1. CaY₃Pt₄Mg₂ in C2: r2SCAN formation enthalpy -1.06 eV per atom
2. LaYSc₂Ge₂O₁₀ in C2: rVV10 (remark: doubtful: it includes the strain energy of another functional's geometry) enthalpy of mixing ΔH_mix from the C2/c end members LaScGeO₅ and YScGeO₅ -0.286 meV/atom
3. TaZnGaAl in I-4m2: HSE06 bulk elastic modulus 134 GPa
4. ScZnPO in R3̄m: PBEsol bulk elastic modulus 114 GPa
5. Cs₃RbPd₂Se₄ in C2: r2SCAN reciprocal of the direction-averaged inverse hole effective mass 1.306 m0, highest zone-center phonon frequency of the computed cell 227.1 cm-1
6. Sn₃Si₂Ge in Imm2, -0.5% biaxial strain in the (001) plane: HSE06 calculated Eg^dir 0.935 eV, strain energy per atom 0.527 meV/atom, average in-plane stress (tensile positive) -0.591 GPa
7. YPdRhGe2 in I-4m2: MS-B86bl density of electronic states g(E) within roughly 0.2 eV on either side of the Fermi level 0.657 states/eV per atom
8. Ta₅Rh in P4/mmm: PET-OMat-S (machine-learned potential) atomic volume 17.5 Å3/atom
9. SnGeSi₂O₈ in Immm: r2SCAN atomic volume 9.2 Å3/atom
10. Ti2PtNiGe2 in R3m: TPSS atomic volume 16.3 Å3/atom
11. Ba₂ScTaO₆ in P4/mmm: HSE06+BSE refractive index n at 589 nm with electron-hole interaction 2.295
12. YNiB₂ in Amm2: LDA (remark: doubtful: it includes the strain energy of another functional's geometry) formation enthalpy -0.33 eV per atom
13. CaCd₃O₄ in Pm3̄m: r2SCAN+D3(BJ) atomic volume 13.0 Å3/atom
14. Ag₃Au₃O₄ in R3̄m: HSE06 formation enthalpy 0.16 eV per atom
15. NiPt₅Fe₂ in I4/mmm: r2SCAN+rVV10 atomic volume 14.0 Å3/atom
16. Cs₂GeCl₅I in I4mm, +1.5% biaxial strain in the (110) plane, other dimensions held: r2SCAN strain energy per atom 1.091 meV/atom, average in-plane stress (tensile positive) 0.334 GPa